According to r2SCAN+rVV10 with HSE06 band edges, a S monovacancy (V_S) in tin disulfide in R-3m (6c lattice site at (0, 0, 0.14) in reduced coordinates) (remark: further charges may be stable) has a PL FWHM (300 K, hole capture, initial charge +1) of 0.42 eV.
At the r2SCAN with HSE06 band edges level, N on S's site in AgCd2AlS4 in I-42m shows a FWHM at 300 K of the luminescence from electron capture by a centre of charge 0 of 0.27 eV.